Simulation summary

PbClF(001) [P4/nmm] grown on PtP₂(100) [Pa3̄] | r2SCAN+rVV10 | ideal work of separation: 0.740 J m-2 | shortest nearest-neighbour distance across the interface: 2.64 Å | interface dipole: -0.209 eV
CaF₂(111) [Fm3̄m] grown on La₂O₃(0001) [P3̄m1], lattice match 3 | r2SCAN+rVV10 | ideal work of separation: 0.554 J m-2 | shortest nearest-neighbour distance across the interface: 2.33 Å | interface dipole: -0.249 eV
CaO(100) [Fm3̄m] grown on BaSe(100) [Fm3̄m], lattice match 2 | r2SCAN+rVV10 | ideal work of separation: 0.415 J m-2 | shortest nearest-neighbour distance across the interface: 3.06 Å | interface dipole: -0.509 eV
Ru(0001) deposited on N-terminated TaN(101̄2) (tungsten carbide structure) | r2SCAN+rVV10 | ideal work of separation: 3.07 J m-2 | work of adhesion (lesser of the work of separation and twice the metal surface energy): 3.07 J m-2 | equilibrium wetting angle θeq: 93.1 deg | vertical distance across the interface: 1.57 Å
CsF(110) [Fm3̄m] grown on LaSb₅O₁₂(101̄4) [R3̄m] | r2SCAN+rVV10 | ideal work of separation: 1.02 J m-2 | shortest nearest-neighbour distance across the interface: 2.02 Å | interface dipole: -2.80 eV
VN(100) [Fm3̄m] grown on Ir₂P(100) [Fm3̄m] | r2SCAN+rVV10 | ideal work of separation: 3.71 J m-2 | shortest nearest-neighbour distance across the interface: 2.36 Å | contact potential difference Φ(VN) − Φ(Ir₂P): -1.36 eV
TiCoSb(110) [F4̄3m] grown on CaMg₂N₂(101̄1) [P3̄m1] | r2SCAN+rVV10 | ideal work of separation: 1.27 J m-2 | shortest nearest-neighbour distance across the interface: 2.00 Å | interface dipole: 2.69 eV
Fm-3m BaTe(100) on P4/nmm SnO(001) | r2SCAN+rVV10 | ideal work of separation: 0.281 J m-2 | shortest nearest-neighbour distance across the interface: 3.76 Å | interface dipole: -0.0733 eV
P63/mmc Mg(10-10) on Pm-3n Nb3Te(100) | r2SCAN+rVV10 | ideal work of separation: 2.30 J m-2 | shortest nearest-neighbour distance across the interface: 2.78 Å | contact potential difference Φ(Mg) − Φ(Nb₃Te): -0.219 eV
LaS(100) [Fm3̄m] grown on NbIr₃(110) [Pm3̄m], lattice match 2 | r2SCAN+rVV10 | ideal work of separation: 2.80 J m-2 | shortest nearest-neighbour distance across the interface: 2.47 Å | contact potential difference Φ(LaS) − Φ(NbIr₃): -2.61 eV
Ca(111) deposited on Nb-terminated Nb₂AlC(0001) (211 MAX type) | r2SCAN+rVV10 | ideal work of separation: 2.20 J m-2 | work of adhesion (lesser of the work of separation and twice the metal surface energy): 1.12 J m-2 | equilibrium wetting angle θeq: 0 deg | vertical distance across the interface: 2.86 Å
Ta(100) [Im3̄m] grown on HfN(100) [Fm3̄m] | r2SCAN+rVV10 | ideal work of separation: 5.00 J m-2 | shortest nearest-neighbour distance across the interface: 2.21 Å | contact potential difference Φ(Ta) − Φ(HfN): 2.08 eV
Cmcm CaAg(001) on P-6m2 TaN(10-10) | r2SCAN+rVV10 | ideal work of separation: 1.84 J m-2 | shortest nearest-neighbour distance across the interface: 2.26 Å | contact potential difference Φ(CaAg) − Φ(TaN): -2.28 eV
Fm-3m NaCl(110) on Pmc21 AlGaN2(100) [wurtzite (11-20)] | r2SCAN+rVV10 | ideal work of separation: 0.721 J m-2 | shortest nearest-neighbour distance across the interface: 2.25 Å | interface dipole: -1.83 eV
SrMg(100) [Pm3̄m] grown on SrS(100) [Fm3̄m], lattice match 2 | r2SCAN+rVV10 (remark: this method failed a lab check: work of separation) | ideal work of separation: 0.732 J m-2
ZnS(110) [F4̄3m] grown on TiO₂(100) [P4₂/mnm] | r2SCAN+rVV10 | ideal work of separation: 0.243 J m-2 | shortest nearest-neighbour distance across the interface: 2.11 Å | interface dipole: 0.209 eV
SrF₂(110) [Fm3̄m] grown on CdGeAs₂(101) [I4̄2d], lattice match 2 | r2SCAN+rVV10 | ideal work of separation: 0.430 J m-2 | shortest nearest-neighbour distance across the interface: 2.22 Å | interface dipole: -1.08 eV
Pbcn Mo2C(010) on Fm-3m Li3Sb(111) | r2SCAN+rVV10 (remark: this method failed a lab check: work of separation) | ideal work of separation: 2.00 J m-2
Fm-3m MgO(100) on R-3m KSmS2(10-14) | r2SCAN+rVV10 | ideal work of separation: 0.371 J m-2 | shortest nearest-neighbour distance across the interface: 2.82 Å | interface dipole: 0.0104 eV
NaF(100) [Fm3̄m] grown on K₂PtS₂(013) [Immm], lattice match 2 | r2SCAN+rVV10 | ideal work of separation: 0.398 J m-2 | shortest nearest-neighbour distance across the interface: 2.64 Å | interface dipole: -0.588 eV
P2/c InNbO4(110) on Fm-3m PbS(110) | r2SCAN+rVV10 | ideal work of separation: 0.623 J m-2 | shortest nearest-neighbour distance across the interface: 2.36 Å | interface dipole: 0.413 eV
PrOI(001) [P4/nmm] grown on InGaZnO₄(112̄0) [R3m] | r2SCAN+rVV10 | ideal work of separation: 0.291 J m-2 | shortest nearest-neighbour distance across the interface: 3.24 Å | interface dipole: -0.408 eV
YOF(0001) [R3̄m] grown on LiF(100) [Fm3̄m] | r2SCAN+rVV10 | ideal work of separation: 0.375 J m-2 | shortest nearest-neighbour distance across the interface: 1.93 Å | interface dipole: 0.698 eV
Fm-3m RbF(100) on P42/nmc HfO2(100), fit 2 | r2SCAN+rVV10 | ideal work of separation: 0.925 J m-2 | shortest nearest-neighbour distance across the interface: 2.10 Å | interface dipole: -2.73 eV
BaZnOS(010) [Cmcm] grown on ZnS(101̄0) [P6₃mc] [4H polytype] | r2SCAN+rVV10 | ideal work of separation: 0.621 J m-2 | shortest nearest-neighbour distance across the interface: 2.37 Å | interface dipole: -0.950 eV
W(110) [Im3̄m] grown on ZrN(100) [Fm3̄m], lattice match 2 | r2SCAN+rVV10 | ideal work of separation: 3.20 J m-2 | shortest nearest-neighbour distance across the interface: 2.31 Å | contact potential difference Φ(W) − Φ(ZrN): 2.79 eV
Fm-3m PbSe(100) on P3121 Te(10-10), fit 2 | r2SCAN+rVV10 | ideal work of separation: 0.365 J m-2 | shortest nearest-neighbour distance across the interface: 3.28 Å | interface dipole: -0.130 eV
Fm-3m RbCl(100) on Cmce P(010) | r2SCAN+rVV10 | ideal work of separation: 0.232 J m-2 | shortest nearest-neighbour distance across the interface: 3.54 Å | interface dipole: -0.280 eV
TiB₂(0001) [P6/mmm] grown on AlN(112̄0) [P6₃mc], lattice match 4 | r2SCAN+rVV10 (remark: this method failed a lab check: work of separation) | ideal work of separation: 3.06 J m-2
P6222 NbSi2(10-10) on F-43m SiGe(110) | r2SCAN+rVV10 (remark: this method failed a lab check: work of separation) | ideal work of separation: 2.34 J m-2
I4/mcm Ta2Ni(101) on P6/mmm Li3N(11-20) | r2SCAN+rVV10 (remark: this method failed a lab check: work of separation) | ideal work of separation: 3.08 J m-2
MgSiN₂(010) [Pna2₁] grown on GaP(110) [F4̄3m] | r2SCAN+rVV10 | ideal work of separation: 1.19 J m-2 | shortest nearest-neighbour distance across the interface: 1.81 Å | interface dipole: -0.780 eV